When Fe2Co [C2/m, No. 12] is calculated with r2SCAN, the formation energy is -0.1 eV/atom.
We ran r2SCAN on MgHf12In3 [P4/mmm, No. 123] and found that its formation energy is -0.1 eV/atom.
When Ra4ScWReO12 [R3m, No. 160] is calculated with r2SCAN, the formation energy is -2.9 eV/atom.
We ran r2SCAN on Ra2InTaO6 [Fm-3m, No. 225] and found that its formation energy is -2.9 eV/atom.
When Cu3PdCl8 [C2/m] is calculated with r2SCAN+U+rVV10, the formation energy is -0.7 eV/atom.
When Ra2CmO4 [Pbam, No. 55] is calculated with r2SCAN, the formation energy is -2.8 eV/atom.
When Cu2FeBr6 [C2/c, No. 15] is calculated with r2SCAN+U+rVV10, the formation energy is -0.5 eV/atom.
We ran r2SCAN+rVV10 on BaCa2Sb2 [P-3m1, No. 164] and found that its formation energy is -1.3 eV/atom.
We ran r2SCAN+rVV10 on PaSBr3 [C2/m, No. 12] and found that its formation energy is -1.6 eV/atom.
When BaPtH6 [R-3m, No. 166] is calculated with r2SCAN, the formation energy is -0.6 eV/atom.
When CsInSb [C2/m, No. 12] is calculated with r2SCAN+rVV10, the formation energy is -0.5 eV/atom.
We ran r2SCAN on Hf2AgAu [P4mm, No. 99] and found that its formation energy is -0.4 eV/atom.
When Li5Au5Ge2 [R-3m, No. 166] is calculated with r2SCAN, the formation energy is -0.5 eV/atom.
We ran r2SCAN on ZrV4B2 [Cmmm, No. 65] and found that its formation energy is -0.5 eV/atom.
We ran r2SCAN on Ba2Pd4Zn3In [P-4m2, No. 115] and found that its formation energy is -0.6 eV/atom.
We ran r2SCAN+rVV10 on Cs2Rb2CdP2 [R-3m, No. 166] and found that its formation energy is -0.4 eV/atom.
When Y3Rh2IrSn3 [P-62m, No. 189] is calculated with r2SCAN, the formation energy is -0.9 eV/atom.
When Y2PbAt2 [R-3m, No. 166] is calculated with r2SCAN+rVV10, the formation energy is -1.1 eV/atom.
We ran r2SCAN+rVV10 on Cs4Ce3ThTe8 [R-3m] and found that its formation energy is -1.6 eV/atom.
We ran r2SCAN on Ni9Sn2Ge [P4/mmm, No. 123] and found that its formation energy is -0.2 eV/atom.
We ran r2SCAN on LiCe3Pa3S8 [R-3m] and found that its formation energy is -2.0 eV/atom.
We ran r2SCAN on LaY2Ni [P4/mmm, No. 123] and found that its formation energy is -0.1 eV/atom.
We ran r2SCAN on Ce12Re5C15 [P-62m, No. 189] and found that its formation energy is -0.4 eV/atom.
When Pd6In2P [P-62m, No. 189] is calculated with r2SCAN, the formation energy is -0.5 eV/atom.